Calculated properties

## bare hexagonal La2O3(0001), etch step CHF3(g) → CHF2 (on 1 La and 1 O) + F (on 3 La), with the surface's La-O formed (CHF3 breaking its C-F bond), 1.20 nm² cell
r2SCAN+rVV10 results
remark: not checked against measurements; a lower path may exist
activation energy Ea with respect to the adsorbed reactant state: 2.12 eV
transition-state energy minus the sum of the isolated reactant energies: 1.73 eV
back-reaction barrier: 3.77 eV
overall activation energy (maximum energy increase from any state to any subsequent state): 2.12 eV

## gas-phase TS for protolytic formation of WO(OH)3Cl from WO(OH)2Cl2 and H2O with release of HCl, singlet-state reaction
ωB97X-D3(BJ) results
absolute frequency of the imaginary mode: 444 1/cm
sum of Hirshfeld atomic charges Σq over the fragment from reactant 1: -0.01 e

## HfZrO4 (HZO) [Pc, No. 7], defect pair of an oxygen vacancy and a hydrogen interstitial, O site, CN = 2 Hf + 1 Zr, ⟨d⟩ = 2.11 Å, M = 1 μB (q = +2) and 0 μB (q = +1), metastable geometry for q = +1
DFT-r2SCAN results
remark: one charge is never the lowest (negative U); the pair isn't bound at some charges; such barriers missed their lab check, and real ones can be far lower
ΔEb for electron capture, q = +2 (classical, from potential energy curves along the configuration coordinate): 0.06 eV
electron capture barrier from Marcus theory (initial charge state +2): 0.03 eV

## (0001)-oriented β-Si3N4 with surface concentrations of 6.0 × 10¹⁴ NH2/cm² and 6.0 × 10¹⁴ NH/cm², Cl atom (in BClH3N2; bonded to B; accepting an H bond from N) of the adsorbed product of the step N-BCl2* + N2H4 → N-BCl(NHNH2)* + HCl (earlier: BCl3 binds at N-H and loses Cl as HCl), adsorption density 0.67 nm⁻²
r2SCAN+rVV10 results
remark: the product may have lower forms
Cl-B bond distance: 1.81 Å
H···A distance as acceptor A in N–H···A: 2.53 Å
vertical offset Δz from the highest non-H atom of the pre-adsorption surface: 2.1 Å

## initially bare Si0.5Ge0.5(100), with buckled dimers (p(2×2)), after adsorbing 9.8 H per nm², 1.23 nm² cell
r2SCAN+rVV10 results
remark: a rebuilt layer, which a real surface needn't reach; from a provisional projection; one random arrangement of the alloy
average ICOHP of intact back bonds to Ge and Si before modification, for surface Si that bonds to 1 added H: -5.82 eV
post-modification mean ICOHP of intact back-bonds to Ge and Si at surface Si sites with 1 added H: -5.49 eV

## AlN (aluminum nitride), substitutional sodium on the aluminum site, total magnetic moment 2 μB for q = 0 and 1 μB for q = -1, metastable configuration at q = -1
DD-r2SCAN results
remark: such barriers missed their lab check, and real ones can be far lower
Marcus-theory energy barrier to hole capture, initial charge -1: 0.39 eV

## single manganese adatom at a close-packed step of Pt(100)
transition-state theory on PBEsol with r2SCAN+rVV10's prefactor results
remark: the same calculation in r2SCAN+rVV10 missed its lab check on barriers
step-down hop rate per path at 25 °C: 5.7e-06 s⁻¹
step-down hop rate per path at 100 °C: 0.022 s⁻¹
step-down hop rate per path at 250 °C: 270 s⁻¹
step-down hop rate per path at 400 °C: 49000 s⁻¹

## reaction Mo(PhMe)2* → Mo(PhMe)* + PhMe* on Mo(110) precovered with 9.1 NH per nm², supercell area of 1.75 nm²
rev-vdW-DF2 results
remark: this method missed its lab check on clean surfaces' barriers; the layer has a lower arrangement that the search missed; the path may rise further; any barrier to entering the layer is left out; only an estimate, as no saddle converged
ETS − E(gas-phase reactant): -0.20 eV

## non-crystalline In–Ga–Zn oxide with [In]:[Ga]:[Zn] = 1:4:1, O atom (bonded to 2 In and 2 Ga; 3.32 Å from the defect) at interstitial H (charge +1; as a hydroxyl; nearest metals Zn at 2.5 Å, Ga at 2.6 Å, In at 2.6 Å, Ga at 2.8 Å and Ga at 2.8 Å)
LAK on r2SCAN geometries results
remark: such values missed their lab check; a learned potential made the glass; includes a lasting rearrangement of the glass
¹⁷O quadrupole coupling C_Q (eQV_zz/h): 1.22 MHz

## In-Zn-O in the amorphous phase (In:Zn at. ratio 2:1), In atom (bonded to 6 O; 2.54 Å from the defect) at interstitial H (charge -1; as a hydroxyl; nearest metals Zn at 2.4 Å, In at 2.5 Å, Zn at 2.8 Å, Zn at 2.8 Å and Zn at 2.9 Å)
DFT-r2SCAN results
remark: such values missed their lab check, which had only other elements; a learned potential made the glass; it may ionize in a larger cell; metals trap two of the electrons, and in HSE06 such forms are almost never as stable as charge +1; includes a lasting rearrangement of the glass
quadrupole coupling constant C_Q of ¹¹⁵In: 125 MHz
EFG tensor asymmetry: 0.74

## cubic Y2O3 [Ia-3], N on O's site next to a vacancy of O, charge +1, C1 symmetry
PBEsol at r2SCAN's lattice results
shortest N–Y bond length at the defect: 2.175 Å

## bixbyite indium oxide [Ia-3, No. 206], substitutional silver on the indium site, lowest-energy configuration for each charge state
DFT-r2SCAN results
remark: not checked against measurements
lowest eigenvalue of the elastic dipole tensor in charge state 0 (positive for lattice expansion): -3.6 eV
P2 (q = 0), elastic dipole tensor eigenvalue with P1 ≤ P2 ≤ P3 (positive for expansion): 2.0 eV
P1 in the 0 charge state (elastic dipole principal values ordered P1 ≥ P2 ≥ P3, positive for dilatation of the crystal): 5.0 eV

## orthorhombic (Pca2_1) Hf0.5Zr0.5O2(001) ferroelectric capacitor with Ti-terminated TiN(111) electrodes at zero bias, 8 cation planes thick, ordered alloy, rock-salt TiN strained to fit the film, abrupt single-domain model, polarization counted from cubic fluorite, with 1/2 N added for each outermost cation at its top interface
TASK on r2SCAN+rVV10 geometries results
remark: not checked against measurements; a band edge is near the Fermi level in r2SCAN+rVV10, so carriers may spill into the film; electrons in the film probably pin an interface's barrier; such voltages were far off in lab checks, mostly with the wrong sign
built-in potential at zero displacement field (top minus bottom electron barrier): 0.07 V

## SiO2(101) (α-cristobalite, 4.9 single silanols/nm²), band of the Si-O stretch of O bonded to Ga and Si (mixed with the Ga-O stretch of O bonded to Ga and Si; one mode per cell) at the reacting site after the step Ga-O-H* + HfCl4 → Ga-O-HfCl3* + HCl (earlier: GaMe3 binds at O-H and loses Me as CH4, then H2O replaces the grafted group's Me with OH, releasing CH4 (twice)), 1.6 nm² surface cell
rev-vdW-DF2 results
remark: the product may have lower forms
avg. bond length (stretching bonds): 1.606 Å

## the aqueous cleavage of the Sc-O bond of Sc(OH)2(H2O)-OSc(OH)2(H2O) (a cluster model of Sc2O3) by F⁻, 3 further explicit waters, etchant at 1 mol/L, a path on which the metal first binds the new group
ωB97M-V/SMD//B3LYP-D4 results
remark: this method missed its lab check; includes the metal's uptake of water; the metal may hold too few waters; forms with a further bridge, which can be much lower, were left out
G(reactant complex) − G(separated reactants) at 25 °C: -54.7 kJ mol⁻¹
relative Gibbs energy of TS1 (Sc-F formation, 25 °C, separated reactants taken as zero): -32.9 kJ mol⁻¹
G(TS2) − G(separated reactants) for Sc–O bond breaking with H transfer at 25 °C: -51.0 kJ mol⁻¹
Gibbs free energy change from the separated reactants to the product complex at 25 °C: -58.3 kJ mol⁻¹

## amorphous In-Ga oxide (In:Ga = 1:5), O atom (neighbours Ga at 1.86 Å (which has 4 O), Ga at 1.99 Å (4 O), In at 2.09 Å (6 O)), defect-free, quenched sample 3, 1 eV broadening, energy scale calibrated to ZnO's measured peak
r2SCAN with half a core hole results
remark: such values missed their lab check; a learned potential made the glass
X-ray absorption onset E_onset at the O K edge (0.25 Mb criterion): 532.06 eV
center of gravity of the O K-edge absorption from 528 to 548 eV: 538.91 eV
location of the 1st of 3 maxima in the O K-edge absorption cross-section: 535.2 eV
hν at the 2nd of 3 O K-edge absorption maxima: 538.9 eV
oxygen K-edge NEXAFS peak position (3rd peak out of 3): 541.3 eV